With CCSD(T)//ωB97X-D3(BJ), we obtain for the gas-phase reaction MoO2Cl2 + CH3CH2OH → MoO2(CH3CH2O)Cl + HCl (remark: the same calculation in ωB97M-V missed its lab check on transition metals' reaction enthalpies) a ΔH_rxn at 298 K of 0.2 kJ/mol.
Calculations on BCl2CH3 + Al(CH3)3 → BCl(CH3)2 + Al(CH3)2Cl (gas-phase ligand exchange) with ωB97M-V//ωB97X-D3(BJ) (remark: not checked against measurements) yield a ΔH_rxn at 298 K of -96.9 kJ/mol, a reaction Gibbs free energy (T = 100 °C, p = 1 bar) of -100.2 kJ/mol, a reaction Gibbs free energy (T = 200 °C, p = 1 bar) of -101.3 kJ/mol, a reaction Gibbs free energy (T = 300 °C, p = 1 bar) of -102.2 kJ/mol and a reaction Gibbs free energy (T = 400 °C, p = 1 bar) of -103.2 kJ/mol.
Calculations on the gas-phase abstraction pathway from Nb(CH3)3Cl2 + H to Nb(CH2)(CH3)2Cl2 + H2 with CCSD(T)//ωB97X-D3(BJ) (remark: the same calculation in ωB97M-V missed its lab check on transition metals' reaction enthalpies; a species has a lower, rearranged form) yield a ΔH_rxn at 298 K of -28.5 kJ/mol.
With r²SCAN-D4//ωB97X-D3(BJ), we obtain for the gas-phase oxidative addition Pt(CH3)2(CO) + CH3OH → PtH(CH3O)(CH3)2(CO) (remark: the same calculation in ωB97M-V missed its lab check on transition metals' reaction enthalpies; a species has a lower, rearranged form; the path may end in a higher isomer of the product) a ΔH_rxn at 298 K of 29.4 kJ/mol.
With CCSD(T)//ωB97X-D3(BJ), we obtain for the vapor-phase conversion of Co(CH2CHCH2)(CO)2 into CoH(CH2CHCH2)(CH3O)(CO)2 via CH3OH oxidative addition (remark: the same calculation in ωB97M-V missed its lab check on transition metals' reaction enthalpies; a large T1 diagnostic; a species has a lower, rearranged form; the path may end in a higher isomer of the product) a ΔH_rxn at 298 K of 50.7 kJ/mol.
With r²SCAN-D4//ωB97X-D3(BJ), we obtain for the gas-phase ligand exchange Co(acac)2 + BCl3 → Co(acac)Cl + BCl2OC(CH3)(CHC(CH3)(O)) (acac: acetylacetonate) (remark: not checked against measurements) a ΔH_rxn at 298 K of -56.7 kJ/mol.
Calculations on the protolytic cleavage of a ligand from IrCl(CO)3 by (CH3)2NNH2 yielding Ir(CH3N(CH3)NH)(CO)3 and HCl in the gas phase with PW6B95-D3(BJ)//ωB97X-D3(BJ) (remark: the same calculation in ωB97M-V missed its lab check on transition metals' reaction enthalpies) yield a ΔH_rxn at 298 K of 76.2 kJ/mol.
With r²SCAN-D4//ωB97X-D3(BJ), we obtain for MoCl5 + Si2Cl6 → Mo(SiCl3)Cl4 + SiCl4 (silylation, gas phase) (remark: not checked against measurements; an atom bridges the metal and another atom in the product) a ΔH_rxn at 298 K of -27.1 kJ/mol.
Calculations on the gas-phase oxidative addition RuCl4 + H2O → RuH(OH)Cl4 with PW6B95-D3(BJ)//ωB97X-D3(BJ) (ωB97X-V for some structures) (remark: the same calculation in ωB97M-V missed its lab check on transition metals' reaction enthalpies; a ground state's spin is unsure; a structure keeps a stray imaginary mode; spin-contaminated; a species has a lower, rearranged form; the path may end in a higher isomer of the product) yield a ΔH_rxn at 298 K of 263.4 kJ/mol.
With CCSD(T)//ωB97X-D3(BJ), we obtain for the gas-phase ligand exchange SiCl(CH2CH3)2(CH3) + Zn(C2H5)2 → SiCl(CH2CH3)3 + Zn(C2H5)(CH3) (remark: not checked against measurements) a ΔH_rxn at 298 K of -9.5 kJ/mol.
Calculations on the gas-phase oxidative addition Rh(C2H4)2(acac) + SiH2Cl2 → Rh(SiH2Cl)(C2H4)2(acac)Cl (acac: acetylacetonate) with PBE0-D3(BJ)//ωB97X-D3(BJ) (remark: the same calculation in ωB97M-V missed its lab check on transition metals' reaction enthalpies) yield a ΔH_rxn at 298 K of 21.9 kJ/mol.
With ωB97M-V//ωB97X-D3(BJ), we obtain for the gas-phase protolysis SiHCl2F + HF → SiHClF2 + HCl a ΔH_rxn at 298 K of -54.0 kJ/mol, a reaction Gibbs free energy (T = 100 °C, p = 1 bar) of -54.5 kJ/mol, a reaction Gibbs free energy (T = 200 °C, p = 1 bar) of -54.5 kJ/mol, a reaction Gibbs free energy (T = 300 °C, p = 1 bar) of -54.5 kJ/mol and a reaction Gibbs free energy (T = 400 °C, p = 1 bar) of -54.5 kJ/mol.
With PW6B95-D3(BJ)//ωB97X-D3(BJ), we obtain for the gas-phase protolysis Zr(OH)F3 + H2O → Zr(OH)2F2 + HF (remark: the same calculation in ωB97M-V missed its lab check on transition metals' reaction enthalpies) a ΔH_rxn at 298 K of 45.8 kJ/mol.
With ωB97M-V//ωB97X-D3(BJ), we obtain for the gas-phase ligand exchange Ti(CH3)Cl3 + Al(N(CH3)2)3 → Ti(N(CH3)2)Cl3 + Al(N(CH3)2)2(CH3) (remark: not checked against measurements) a ΔH_rxn at 298 K of -42.0 kJ/mol, a reaction Gibbs free energy (T = 100 °C, p = 1 bar) of -50.8 kJ/mol, a reaction Gibbs free energy (T = 200 °C, p = 1 bar) of -52.5 kJ/mol, a reaction Gibbs free energy (T = 300 °C, p = 1 bar) of -54.2 kJ/mol and a reaction Gibbs free energy (T = 400 °C, p = 1 bar) of -55.8 kJ/mol.
Calculations on the gas-phase protolysis VCl4 + CH3CH(CH3)OH → V(CH3CH(CH3)O)Cl3 + HCl with r²SCAN-D4//ωB97X-D3(BJ) (remark: the same calculation in ωB97M-V missed its lab check on transition metals' reaction enthalpies) yield a ΔH_rxn at 298 K of -27.0 kJ/mol.
With r²SCAN-D4//ωB97X-D3(BJ), we obtain for the gas-phase protolysis WOF4 + CH3C(O)OH → WO(CH3C(O)O)F3 + HF (remark: the same calculation in ωB97M-V missed its lab check on transition metals' reaction enthalpies) a ΔH_rxn at 298 K of 6.9 kJ/mol.
Calculations on the gas-phase reaction CH2CCHCHCHCCH → CHCCHCCHCCH + H2 with CCSD(T)//PBE0-D3(BJ) (remark: not checked against measurements) yield an enthalpy of reaction at 298 K of 199.9 kJ/mol.
Calculations on WH2(O)F2 + BH3 → WH3(O)F + BH2F (gas-phase ligand exchange) with r²SCAN-D4//ωB97X-D3(BJ) (remark: not checked against measurements) yield a ΔH_rxn at 298 K of -47.8 kJ/mol.
With PW6B95-D3(BJ)//ωB97X-D3(BJ), we obtain for MoH2(O)Cl2 + BH3 → MoH3(O)Cl + BH2Cl (gas-phase ligand exchange) (remark: not checked against measurements) a ΔH_rxn at 298 K of -10.3 kJ/mol.
Calculations on the gas-phase protolysis GeCl2(OH)2 + H2O → GeCl(OH)3 + HCl with r²SCAN-D4//ωB97X-D3(BJ) yield a ΔH_rxn at 298 K of 25.4 kJ/mol.
Calculations on the gas-phase reaction In(CH3)3 + CH3SH → In(CH3S)(CH3)2 + CH4 with ωB97M-V//ωB97X-D3(BJ) yield a ΔH_rxn at 298 K of -113.4 kJ/mol, a reaction Gibbs free energy (T = 100 °C, p = 1 bar) of -102.3 kJ/mol, a reaction Gibbs free energy (T = 200 °C, p = 1 bar) of -98.9 kJ/mol, a reaction Gibbs free energy (T = 300 °C, p = 1 bar) of -95.4 kJ/mol and a reaction Gibbs free energy (T = 400 °C, p = 1 bar) of -91.8 kJ/mol.
Calculations on the gas-phase protolysis Sn(OH)Cl3 + H2O → Sn(OH)2Cl2 + HCl with PW6B95-D3(BJ)//ωB97X-D3(BJ) yield a ΔH_rxn at 298 K of 56.4 kJ/mol.
With r²SCAN-D4//ωB97X-D3(BJ), we obtain for the gas-phase oxidative addition of CH4 to the rhodium complex Rh(hfac)(CO), yielding RhH(hfac)(CH3)(CO) (hfac: hexafluoroacetylacetonate) (remark: the same calculation in ωB97M-V missed its lab check on transition metals' reaction enthalpies; a species has a lower, rearranged form) a ΔH_rxn at 298 K of -64.2 kJ/mol.
With r²SCAN-D4//ωB97X-D3(BJ), we obtain for NbCl5 + In(CH3)3 → Nb(CH3)Cl4 + In(CH3)2Cl (gas-phase ligand exchange) (remark: not checked against measurements) a ΔH_rxn at 298 K of -40.0 kJ/mol.
Calculations on the gas-phase reaction Ga(CH3)2Cl + HCl → Ga(CH3)Cl2 + CH4 with PW6B95-D3(BJ)//ωB97X-D3(BJ) yield a ΔH_rxn at 298 K of -129.1 kJ/mol.
Calculations on the gas-phase ligand transfer Pt(CH3)2(1,5-cod) + GeH4 → PtH(CH3)(1,5-cod) + GeH3CH3 (cod: 1,5-cyclooctadiene) with r²SCAN-D4//ωB97X-D3(BJ) (remark: not checked against measurements) yield a ΔH_rxn at 298 K of -20.9 kJ/mol.
With r²SCAN-D4//ωB97X-D3(BJ), we obtain for the gas-phase protolysis TaCl3I2 + HI → TaCl2I3 + HCl (remark: the same calculation in ωB97M-V missed its lab check on transition metals' reaction enthalpies) a ΔH_rxn at 298 K of 15.4 kJ/mol.
With CCSD(T)//ωB97X-D3(BJ), we obtain for TiF4 + BBr3 → TiBrF3 + BBr2F (gas-phase ligand exchange) (remark: not checked against measurements) a ΔH_rxn at 298 K of -41.8 kJ/mol.
Calculations on the gas-phase oxidative addition Ru(cod)(CO)2 + HCl → RuH(cod)Cl(CO)2 (cod: 1,5-cyclooctadiene) with PW6B95-D3(BJ)//ωB97X-D3(BJ) (remark: the same calculation in ωB97M-V missed its lab check on transition metals' reaction enthalpies) yield a ΔH_rxn at 298 K of -131.1 kJ/mol.
With CCSD(T)//ωB97X-D3(BJ), we obtain for CrO2Cl2 + AlH(CH3)2 → CrH(O)2Cl + Al(CH3)2Cl (gas-phase ligand exchange) (remark: not checked against measurements; a species has a lower, rearranged form) a ΔH_rxn at 298 K of -90.0 kJ/mol.
With ωB97M-V//ωB97X-D3(BJ), we obtain for the homogeneous gas reaction RhF6 + SiCl3 → RhF5 + SiCl3F (abstraction route) (remark: this method missed its lab check on transition metals' reaction enthalpies) a ΔH_rxn at 298 K of -499.5 kJ/mol, a reaction Gibbs free energy (T = 100 °C, p = 1 bar) of -505.9 kJ/mol, a reaction Gibbs free energy (T = 200 °C, p = 1 bar) of -507.5 kJ/mol, a reaction Gibbs free energy (T = 300 °C, p = 1 bar) of -509.0 kJ/mol and a reaction Gibbs free energy (T = 400 °C, p = 1 bar) of -510.5 kJ/mol.
Calculations on the gas-phase reaction CH2CCHCHCHCCH → CH2CCCHCHCCH + H with RPBE//PBE0-D3(BJ) (remark: not checked against measurements) yield an enthalpy of reaction at 298 K of 317.5 kJ/mol.